First-principles data

* amorphous InGaZnO₄ (a-InGaZnO₄), O atom (bonded to 2 In and 1 Ga; to 2 In, 1 Ga and 1 Zn without the defect; 3.88 Å from the defect) at interstitial H (charge -1; as a hydroxyl; nearest metals Zn at 2.4 Å, In at 2.6 Å, In at 2.6 Å, Zn at 2.8 Å and In at 3.2 Å): r²SCAN (remark: such values missed their lab check; a learned potential made the glass; it may ionize in a larger cell; metals trap two of the electrons, and in HSE06 such forms are almost never as stable as charge +1; includes a lasting rearrangement of the glass) quadrupole coupling C_Q of ¹⁷O 5.05 MHz, field-gradient asymmetry η 0.35